DFT results

PBEsol run on Ag4Si in P-421c, (001) surface, 8.6 Å film finished: work function φ = 4.30 eV